First-principles data

low-density a-InGaZnO4 (ρ = 4.75 g/cm³), O atom (bonded to 2 In and 1 Zn; 3.20 Å from the defect) at an O vacancy holding one H (charge -1; as H on metal; the missing O was bonded to 2 In and 1 Ga; nearest metals Ga at 1.9 Å, In at 2.0 Å, In at 3.1 Å, Zn at 3.1 Å and In at 3.8 Å) by r2SCAN (remark: not checked against measurements; a learned potential made the glass; it may ionize in a larger cell; metals trap two of the electrons, and in HSE06 such forms are almost never as stable as charge +1; without the cell's charged background, about 0.2 eV higher per unit of positive charge; with the core hole its sign may differ) -> O 1s XPS binding energy shift (initial-state approximation) referenced to the mean of all O sites in the defect-free film -0.13 eV, O 1s binding energy shift in the initial-state approximation, relative to the same atom without the defect 0.25 eV